Calculated properties

When the reaction Hf(NO3)4 → HfN4O12* (with its ring open) at a full inhibitor layer of (dimethylamino)trimethylsilane (bound by SiMe3(NMe2) → SiC5H14N* + ½ H2; 2.0 per nm²) on bare W(110) surface (1.48 nm² slab cell, gas phase at 10 Pa) is calculated with transition-state theory on rev-vdW-DF2//r²SCAN+rVV10 (remark: not checked against measurements; an upper limit; the inhibitors move aside, over an unknown barrier; with estimated vibrations), the log10 of the probability of reaction per gas-surface collision at 250 °C is 0.0.